Calculated properties

Crystal; Symmetry; System; Theory; Remark; Result; observed
orthorhombic Bi₃La₄Pt₄Sb; Imm2, #44; -; HSE; -; volume per atom 26.2 A^3/atom; -
Sr4SbAs; Cmcm; -; GGA-PBEsol; -; "vt (polycrystal) 2.221 km/s; Debye temperature from elastic constants 225.9 K"; -
rhombohedral Cu₃Hg₂S₅; R3m, #160; -; PET-OMat-S (machine-learned potential); -; "second-order elastic constant C44 11.65 GPa; Hill-averaged Poisson ratio 0.402; aggregate compressional wave velocity VP 3.760 km/s; vt (polycrystal) 1.524 km/s; Debye temperature from elastic constants 186.9 K"; -
trigonal Ga₃In₃N₈Sc₂; P3m1, #156; -; DSH; -; calculated band gap 1.85 eV; -
monoclinic sodium triniobate; C2/c, #15; -; GGA-PBEsol; -; Debye temperature from elastic constants 474.8 K; -
monoclinic CsHg₂RbS₄Tl₂; P2, #3; (001) plane strained biaxially by +1%; PET-OMat-S (machine-learned potential); -; volume per atom 39.4 A^3/atom; -
tetragonal AlFeMnMo; P4mm, #99; biaxially strained by +3.6% in the (100) plane, cell otherwise fixed; HSE; without LO-TO splitting; highest-frequency Γ mode without LO–TO splitting 341 1/cm; -
trigonal LaLuO₆Y₂; P3m1, #156; (0001) plane strained biaxially by -1%; r²SCAN; without LO-TO splitting; highest-frequency Γ mode without LO–TO splitting 552 1/cm; -
tetragonal AlKO₄Si; I-4, #82; -; r²SCAN+D4; without LO-TO splitting; highest-frequency Γ mode without LO–TO splitting 1031 1/cm; -
tetragonal AgCaCuSi₂; I-4m2, #119; pressure: 4.5 GPa; HSE; -; lowest ω_opt(Γ) (< 0 if imaginary) 116.6 1/cm; -
rhombohedral Pd₃Pt₅; R-3m, #166; -; GGA-PBEsol; -; "lowest ω_opt(Γ) (< 0 if imaginary) 98.03 1/cm; phonon resistivity ρph perpendicular to c at T = 300 K 9.566 micro-ohm cm; c-axis electron-phonon resistivity at 300 K 9.938 micro-ohm cm; λe-ph 0.404; 300 K electron mean free path 5.783 nm"; -
trigonal Cd₂MgS₂Te; P3m1, #156; biaxially strained by +4.5% in the (0001) plane, cell otherwise fixed; GGA-PBEsol; -; calculated band gap 0.25 eV; -
ilmenite-type LiNbO3; R-3; -; DFT-LDA; -; calculated lowest direct bandgap 4.039 eV; LiNbO3 (R3c): smallest direct gap 4.0 eV (single crystal, 298 K, direct transition)
orthorhombic indium(III) arsenate; Cmcm, #63; -; optB88-vdW; -; calculated band gap 1.38 eV; -
orthorhombic AgGeY₂; Amm2, #38; -; GGA-PBEsol; -; bulk modulus K 78 GPa; -
MoCoAl5; P4/mmm; -; HSE; -; net spin moment 0.12 μB/atom; -
CuAu-ordered CuInS2; P-4m2; -0.5% biaxial strain in the (001) plane; DFT-LDA; -; "strain energy per atom 0.273 meV/atom; mean in-plane stress (negative in compression) -0.431 GPa"; -
trigonal CGe₆Si; P3m1, #156; -; DFT-LDA; -; volume per atom 18.9 A^3/atom; -
MgZnO2; P-4m2; +1% biaxial strain in the (001) plane; vdW-DF-C09; -; volume per atom 12.1 A^3/atom; -
monoclinic CoFe₂Ni₃Pt₆; C2/m, #12; -; HSE; -; formation energy from the elements -0.50 eV atom⁻¹; -
tetragonal Mo₄NbTaW₂; P4/mmm, #123; -; GGA-PBEsol; -; formation energy from the elements -0.12 eV atom⁻¹; -
monoclinic CdI₆Sr₂; C2/m, #12; -; vdW-DF3-opt1; -; formation energy from the elements -1.66 eV atom⁻¹; -
tetragonal CGa₂O; P-4m2, #115; -; AFQMC; -; atomization energy per atom 4.784 eV atom⁻¹; -
Sn3O2I2; C2/m; -; rVV10; -; volume per atom 27.7 A^3/atom; -